Computed values

oxygen-vacancy–hydrogen complex near the interface of an amorphous ZrO2 film on amorphous Al2O3, 5.2 Å into the amorphous Al2O3 from interface 1 by HSE06 hybrid DFT (remark: one site in one model; a nearby site is lower; a lower state of another sort isn't counted; a lower structure may be missing; the passivant doesn't stay bonded at the defect; includes a wider rearrangement of the stack; its depth differs with its charge; not checked against measurements) => passivation reaction energy (negative if exothermic) exchanging atoms with H2 molecules (Fermi level at mid-gap of amorphous ZrO2) -1.99 eV
interfacial N dangling bond backed by three Ga, with H added, in Si3N4 on the polar faces of GaN, 1.1 Å into the GaN from interface 2, the N face, (000-1), of GaN against Si3N4 by r2SCAN meta-GGA (remark: one site in one model; a lower structure may be missing; not checked against measurements) => passivation reaction energy (negative if exothermic) exchanging atoms with H2 molecules (Fermi level at mid-gap of GaN) -2.21 eV
S_Si–H complex near the Si(001)/SiO2 interface, 4.0 Å into the Si from interface 1 by HSE06 hybrid DFT (remark: one site in one model; not checked against measurements) => passivation reaction energy (negative if exothermic) exchanging atoms with H2 molecules (Fermi level at mid-gap of Si) -0.63 eV
Ti on Si's site with added H near the interface of nitrided SiO2 on the polar faces of 4H-SiC, 3.1 Å into the 4H-SiC from interface 1, the Si face, (0001), of 4H-SiC against nitrided SiO2 by r2SCAN meta-GGA (remark: one site in one model; its depth differs with its charge; not checked against measurements) => passivation reaction energy (negative if exothermic) exchanging atoms with H2 molecules (Fermi level at mid-gap of 4H-SiC) 0.03 eV
oxygen-vacancy–hydrogen complex near the interface of an amorphous HfO2 film on amorphous SiO2, 1.5 Å into the amorphous SiO2 from interface 1 by HSE06 hybrid DFT (remark: one site in one model; not checked against measurements) => passivation reaction energy (negative if exothermic) exchanging atoms with H2 molecules (Fermi level at mid-gap of amorphous HfO2) -0.64 eV
regular Si-Si bond with added H near the interface of SiO2 on relaxed Si0.25Ge0.75(001), 0.7 Å into the Si0.25Ge0.75 from interface 2 by HSE06 hybrid DFT (remark: one site in one model; the passivant doesn't stay bonded at the defect; the defect moves or rebonds away from this site; its rebonding leaves an atom further out short of a bond; not checked against measurements) => passivation reaction energy (negative if exothermic) exchanging atoms with H2 molecules (Fermi level at mid-gap of Si0.25Ge0.75) 1.00 eV
Ge vacancy with added 4 H near the interface of pseudomorphic Si0.5Ge0.5 on Si(001), 3.5 Å into the Si0.5Ge0.5 from interface 1 by HISS (remark: one site in one model; not checked against measurements) => passivation reaction energy (negative if exothermic) exchanging atoms with H2 molecules (Fermi level at mid-gap of Si0.5Ge0.5) -2.68 eV
N_O + H near the interface of amorphous Al2O3 on amorphous InGaZnO4, 6.6 Å into the amorphous InGaZnO4 from interface 2 by r2SCAN meta-GGA (remark: one site in one model; includes a wider rearrangement of the stack; an unsure charge correction; the passivant doesn't stay bonded at the defect; its depth differs with its charge; not checked against measurements) => passivation reaction energy (negative if exothermic) exchanging atoms with H2 molecules (Fermi level at mid-gap of amorphous InGaZnO4) -1.66 eV